[AM05] Cd2AsH (R3m), at 2 GPa: density of states within about 0.2 eV of the Fermi level = 0.175 states/eV per atom, mean Fermi velocity = 4.117 10⁵ m/s
[PBE] CsKWF6 (cesium potassium tungsten fluoride) (No. 216): density of states within about 0.2 eV of the Fermi level = 1.630 states/eV per atom
[HSEsol] SnGeSe4, sheet: calculated smallest direct gap = 0.963 eV
[PBEsol] TaWCN (P3m1): energy of formation = -0.71 eV per atom